Calculated properties

With r2SCAN+rVV10, we obtain for PdAlO2 [No. 166] an out-of-plane (c-axis) ρλ product of 334.2 10⁻¹⁶ Ω m².